{"compound": "aqueous-phase hydrolysis by H2O of the Si–O bond of the SiO_xN_y model cluster Si(NH2)2(OH)-OSiH3", "system": "+3 explicit H2O, pure H2O, associative", "method": "ωB97M-V/SMD//B3LYP-D4", "remark": "this method missed its lab check; probably overstates the barrier, as another protonated group would leave first", "gas-phase electronic part of the Gibbs energy barrier at 25 °C [kJ/mol]": 9.1, "continuum solvation part of the Gibbs energy barrier at 25 °C [kJ/mol]": 44.0, "zero-point part of the Gibbs energy barrier at 25 °C [kJ/mol]": 1.4, "thermal enthalpy part of the Gibbs energy barrier at 25 °C [kJ/mol]": -8.2, "entropic (-TΔS) part of the Gibbs energy barrier at 25 °C [kJ/mol]": 20.6}
{"compound": "F⁻ attack on a GeF3-SnH3 cluster representing GeSn with Ge–Sn bond rupture in aqueous medium", "system": "associative pathway, 3 additional explicit waters, etchant concentration 1 mol/L", "method": "ωB97M-V/SMD//B3LYP-D4", "remark": "this method missed its lab check", "gas-phase electronic part of the Gibbs energy barrier at 25 °C [kJ/mol]": 127.0, "continuum solvation part of the Gibbs energy barrier at 25 °C [kJ/mol]": 0.4, "zero-point part of the Gibbs energy barrier at 25 °C [kJ/mol]": -8.5, "thermal enthalpy part of the Gibbs energy barrier at 25 °C [kJ/mol]": -2.1, "entropic (-TΔS) part of the Gibbs energy barrier at 25 °C [kJ/mol]": 0.3}
{"compound": "Al-O bond breaking by H2O in the water-solvated Al(OH)F(H2O)-OAl(OH)2(H2O) cluster model of Al2O3", "system": "hydrolysis pathway, in pure water, 3 extra water molecules treated explicitly", "method": "ωB97M-V/SMD//B3LYP-D4", "remark": "this method missed its lab check; the metal has fewer neighbors than in many solids, so may react far more easily than its film; the metal may hold too few waters; ωB97M-V's barriers on metals are below measured ones; forms with a further bridge, which can be much lower, were left out", "gas-phase electronic part of the Gibbs energy barrier at 25 °C [kJ/mol]": 78.9, "continuum solvation part of the Gibbs energy barrier at 25 °C [kJ/mol]": -33.4, "zero-point part of the Gibbs energy barrier at 25 °C [kJ/mol]": -7.7, "thermal enthalpy part of the Gibbs energy barrier at 25 °C [kJ/mol]": -1.5, "entropic (-TΔS) part of the Gibbs energy barrier at 25 °C [kJ/mol]": 1.9}
{"compound": "peracetic acid oxidation of the Ge–Ge bond of the Ge model cluster GeH2(GeH3)–GeH3 in water", "system": "3 extra explicit waters, c(etchant) = 1 mol/L, oxidation in one step", "method": "ωB97M-V/SMD//B3LYP-D4", "remark": "this method missed its lab check; B3LYP-D4 and ωB97M-V disagree, so the saddle may be misplaced; probably too high, as this functional overestimates saddles with a long O-O bond; ωB97M-V's barriers for Ge and SiGe are far above those from measured etch rates", "gas-phase electronic part of the Gibbs energy barrier at 25 °C [kJ/mol]": 111.3, "continuum solvation part of the Gibbs energy barrier at 25 °C [kJ/mol]": -6.0, "zero-point part of the Gibbs energy barrier at 25 °C [kJ/mol]": -0.4, "thermal enthalpy part of the Gibbs energy barrier at 25 °C [kJ/mol]": 2.6, "entropic (-TΔS) part of the Gibbs energy barrier at 25 °C [kJ/mol]": 49.3}
{"compound": "the aqueous cleavage of the Si-O bond of Si(OH)3-OH by H3PO4 with H3O⁺", "system": "3 further explicit waters, etchant at 1 mol/L, its parts already together, associative path", "method": "ωB97M-V/SMD//B3LYP-D4", "remark": "this method missed its lab check", "gas-phase electronic part of the Gibbs energy barrier at 25 °C [kJ/mol]": -59.5, "continuum solvation part of the Gibbs energy barrier at 25 °C [kJ/mol]": 38.9, "zero-point part of the Gibbs energy barrier at 25 °C [kJ/mol]": 12.6, "thermal enthalpy part of the Gibbs energy barrier at 25 °C [kJ/mol]": -3.0, "entropic (-TΔS) part of the Gibbs energy barrier at 25 °C [kJ/mol]": 59.1}
{"compound": "wet-chemical scission of the hafnium silicate model compound Si(OH)3–OHf(OH)3 at its Si–O linkage by F⁻ in aqueous medium", "system": "associative pathway, 3 additional explicit waters, etchant concentration 1 mol/L", "method": "ωB97M-V/SMD//B3LYP-D4", "remark": "this method missed its lab check; the metal has fewer neighbors than in many solids, so may react far more easily than its film; the metal may hold too few waters; forms with a further bridge, which can be much lower, were left out", "gas-phase electronic part of the Gibbs energy barrier at 25 °C [kJ/mol]": 74.6, "continuum solvation part of the Gibbs energy barrier at 25 °C [kJ/mol]": -11.0, "zero-point part of the Gibbs energy barrier at 25 °C [kJ/mol]": -2.0, "thermal enthalpy part of the Gibbs energy barrier at 25 °C [kJ/mol]": -0.9, "entropic (-TΔS) part of the Gibbs energy barrier at 25 °C [kJ/mol]": 2.5}
{"compound": "the aqueous cleavage of the Si-O bond of SiF2-O in the ring SiF2O(SiH2O)4 (a cluster model of SiO2) by HF", "system": "3 further explicit waters, etchant at 1 mol/L, associative path", "method": "ωB97M-V/SMD//B3LYP-D4", "remark": "this method missed its lab check", "gas-phase electronic part of the Gibbs energy barrier at 25 °C [kJ/mol]": -26.7, "continuum solvation part of the Gibbs energy barrier at 25 °C [kJ/mol]": 3.3, "zero-point part of the Gibbs energy barrier at 25 °C [kJ/mol]": 9.9, "thermal enthalpy part of the Gibbs energy barrier at 25 °C [kJ/mol]": -0.3, "entropic (-TΔS) part of the Gibbs energy barrier at 25 °C [kJ/mol]": 55.9}
{"compound": "the aqueous cleavage of the Si-O bond of Si(OSiH3)2(CH3)-OSiH3 (a cluster model of a low-k organosilicate) by NH3", "system": "3 further explicit waters, etchant at 1 mol/L, associative path", "method": "ωB97M-V/SMD//B3LYP-D4", "remark": "this method missed its lab check", "gas-phase electronic part of the Gibbs energy barrier at 25 °C [kJ/mol]": 55.8, "continuum solvation part of the Gibbs energy barrier at 25 °C [kJ/mol]": -1.5, "zero-point part of the Gibbs energy barrier at 25 °C [kJ/mol]": 16.2, "thermal enthalpy part of the Gibbs energy barrier at 25 °C [kJ/mol]": -6.9, "entropic (-TΔS) part of the Gibbs energy barrier at 25 °C [kJ/mol]": 71.6}
{"compound": "Si-Ge bond oxidation by CH3CO3H(aq) (SiGe under native oxide, cluster model Si(OSiH3)(GeH3)2-GeH3)", "system": "3 extra explicit waters, c(etchant) = 1 mol/L, oxidation in one step", "method": "ωB97M-V/SMD//B3LYP-D4", "remark": "this method missed its lab check; ωB97M-V's barriers for Ge and SiGe are far above those from measured etch rates", "gas-phase electronic part of the Gibbs energy barrier at 25 °C [kJ/mol]": 64.6, "continuum solvation part of the Gibbs energy barrier at 25 °C [kJ/mol]": -27.1, "zero-point part of the Gibbs energy barrier at 25 °C [kJ/mol]": 2.0, "thermal enthalpy part of the Gibbs energy barrier at 25 °C [kJ/mol]": -0.6, "entropic (-TΔS) part of the Gibbs energy barrier at 25 °C [kJ/mol]": 59.8}
{"compound": "aqueous cleavage of the Si-H bond of Si(BH3⁻)(SiH3)(OH)-H (a cluster model of silicon with boron) by HF2⁻", "system": "1 M etchant, +3 explicit H2O, direct reaction, no adduct formed", "method": "ωB97M-V/SMD//B3LYP-D4", "remark": "this method missed its lab check; continuum solvation is poor at so high a charge", "gas-phase electronic part of the Gibbs energy barrier at 25 °C [kJ/mol]": 301.9, "continuum solvation part of the Gibbs energy barrier at 25 °C [kJ/mol]": -252.2, "zero-point part of the Gibbs energy barrier at 25 °C [kJ/mol]": -1.2, "thermal enthalpy part of the Gibbs energy barrier at 25 °C [kJ/mol]": 3.8, "entropic (-TΔS) part of the Gibbs energy barrier at 25 °C [kJ/mol]": 43.6}
{"compound": "aqueous-phase F⁻ attack that cleaves the Si–N bond of the SiN_x model cluster Si(OH)3-NHSiH3", "system": "no further explicit waters, etchant at 1 mol/L, associative path", "method": "ωB97M-V/SMD//B3LYP-D4", "remark": "this method missed its lab check; with so few waters the separated reactants lie too high, so the etchant seems too reactive; ωB97M-V's Si-N barriers are far below those from measured etch rates", "gas-phase electronic part of the Gibbs energy barrier at 25 °C [kJ/mol]": 54.2, "continuum solvation part of the Gibbs energy barrier at 25 °C [kJ/mol]": 37.3, "zero-point part of the Gibbs energy barrier at 25 °C [kJ/mol]": -9.5, "thermal enthalpy part of the Gibbs energy barrier at 25 °C [kJ/mol]": 0.1, "entropic (-TΔS) part of the Gibbs energy barrier at 25 °C [kJ/mol]": -2.3}
{"compound": "attack of aqueous F⁻, accompanied by NH4⁺, on SiGe (modeled by the Si(GeH3)(OH)2-GeH3 cluster) with rupture of the Si–Ge bond", "system": "extra explicit H2O: 3, etchant: 1 mol/L, preassociated, mechanism: associative", "method": "ωB97M-V/SMD//B3LYP-D4", "remark": "this method missed its lab check; ωB97M-V's barriers for Ge and SiGe are far above those from measured etch rates", "gas-phase electronic part of the Gibbs energy barrier at 25 °C [kJ/mol]": -54.1, "continuum solvation part of the Gibbs energy barrier at 25 °C [kJ/mol]": 20.9, "zero-point part of the Gibbs energy barrier at 25 °C [kJ/mol]": 10.9, "thermal enthalpy part of the Gibbs energy barrier at 25 °C [kJ/mol]": -1.2, "entropic (-TΔS) part of the Gibbs energy barrier at 25 °C [kJ/mol]": 58.6}
{"compound": "water-induced Ge–H bond scission in the GeH(GeH3)2–H cluster model of Ge in aqueous media", "system": "direct reaction in pure water with 6 more waters included explicitly, no intermediate adduct", "method": "ωB97M-V/SMD//B3LYP-D4", "remark": "this method missed its lab check; ωB97M-V's barriers for Ge and SiGe are far above those from measured etch rates", "gas-phase electronic part of the Gibbs energy barrier at 25 °C [kJ/mol]": 201.0, "continuum solvation part of the Gibbs energy barrier at 25 °C [kJ/mol]": -51.7, "zero-point part of the Gibbs energy barrier at 25 °C [kJ/mol]": -5.3, "thermal enthalpy part of the Gibbs energy barrier at 25 °C [kJ/mol]": 0.5, "entropic (-TΔS) part of the Gibbs energy barrier at 25 °C [kJ/mol]": 47.9}
{"compound": "the aqueous oxidation of the Ge-Si bond of Ge(GeH3)(SiH3)(OH)-SiH3 (a cluster model of SiGe) by peracetic acid", "system": "3 further explicit waters, etchant at 1 mol/L, multistep oxidation", "method": "ωB97M-V/SMD//B3LYP-D4", "remark": "this method missed its lab check; ωB97M-V's barriers for Ge and SiGe are far above those from measured etch rates", "gas-phase electronic part of the Gibbs energy barrier at 25 °C [kJ/mol]": 36.9, "continuum solvation part of the Gibbs energy barrier at 25 °C [kJ/mol]": -22.6, "zero-point part of the Gibbs energy barrier at 25 °C [kJ/mol]": 7.4, "thermal enthalpy part of the Gibbs energy barrier at 25 °C [kJ/mol]": -4.5, "entropic (-TΔS) part of the Gibbs energy barrier at 25 °C [kJ/mol]": 65.9}
{"compound": "NH3-assisted Si(NHSiH3)2(OH)-NHSiH3 + H2O reaction (aqueous Si–N cleavage, silicon nitride cluster model)", "system": "associative pathway, 3 additional explicit waters, etchant concentration 1 mol/L", "method": "ωB97M-V/SMD//B3LYP-D4", "remark": "this method missed its lab check; ωB97M-V's Si-N barriers are far below those from measured etch rates", "gas-phase electronic part of the Gibbs energy barrier at 25 °C [kJ/mol]": -17.3, "continuum solvation part of the Gibbs energy barrier at 25 °C [kJ/mol]": 11.3, "zero-point part of the Gibbs energy barrier at 25 °C [kJ/mol]": 11.9, "thermal enthalpy part of the Gibbs energy barrier at 25 °C [kJ/mol]": -6.4, "entropic (-TΔS) part of the Gibbs energy barrier at 25 °C [kJ/mol]": 71.1}
{"compound": "aqueous cleavage of the Si-N bond of SiF3-N(SiH3)2 (a cluster model of silicon nitride) by water (helped by NH4⁺)", "system": "associative pathway, 3 additional explicit waters, etchant concentration 1 mol/L", "method": "ωB97M-V/SMD//B3LYP-D4", "remark": "this method missed its lab check; ωB97M-V's Si-N barriers are far below those from measured etch rates", "gas-phase electronic part of the Gibbs energy barrier at 25 °C [kJ/mol]": 16.5, "continuum solvation part of the Gibbs energy barrier at 25 °C [kJ/mol]": -47.9, "zero-point part of the Gibbs energy barrier at 25 °C [kJ/mol]": 7.0, "thermal enthalpy part of the Gibbs energy barrier at 25 °C [kJ/mol]": -6.1, "entropic (-TΔS) part of the Gibbs energy barrier at 25 °C [kJ/mol]": 70.4}